Within vdW-DF2, ordered Sr0.5Ca0.5O in R-3m is found to have an electron effective mass m* of 0.57 mₑ.
CsKCd2As2 in P4mm was studied in WC (remark: doubtful: the gap is so narrow that the bands may be inverted), where its electron effective mass m* equals 0.07 mₑ.
MgGe2S2Se in Immm was studied in r2SCAN meta-GGA, where its electron effective mass m* equals 0.19 mₑ.
Pb4SnS4Se in R-3m was studied in r2SCAN meta-GGA (remark: doubtful), where its electron effective mass m* equals 0.15 mₑ.
Within r2SCAN+D4, BaZnS2O8 in R-3 is found to have an electron effective mass m* of 0.53 mₑ.
Ag2CuPS4 in I-4 was studied in optB88-vdW, where its electron effective mass m* equals 0.19 mₑ.
Within PBEsol+D3(BJ), K3La3S3TeSe2 in Cm (remark: doubtful) is found to have an electron effective mass m* of 0.67 mₑ.
GaAlPSb in Pmc21 was studied in DFT (PBEsol) (remark: doubtful: the gap is so narrow that the bands may be inverted), where its electron effective mass m* equals 0.12 mₑ.
Within AM05, Na2CdGeS4 in I-4 is found to have an electron effective mass m* of 0.32 mₑ.
Ag4Zn2Si2Se7S in P1 was studied in r2SCAN meta-GGA, where its electron effective mass m* equals 0.15 mₑ.
Within GLLB-SC, PbMg3SeTe3 in P3m1 is found to have an electron effective mass m* of 0.81 mₑ.
BaSrTe2O6 in R-3 was studied in r2SCAN meta-GGA (remark: doubtful: two programs disagree under PBEsol), where its electron effective mass m* equals 2.47 mₑ.
Ir3RhP4S4 in R3 was studied in r2SCAN meta-GGA (remark: doubtful), where its electron effective mass m* equals 0.75 mₑ.
As4SeS3Cl4 in Cm was studied in rVV10 (remark: doubtful), where its electron effective mass m* equals 0.56 mₑ.
K4AuCl3 in Pm-3m was studied in r2SCAN meta-GGA, where its electron effective mass m* equals 0.66 mₑ.
TaNbO2Br4I2 in Cm was studied in r2SCAN+D3(BJ) (remark: doubtful), where its electron effective mass m* equals 4.58 mₑ.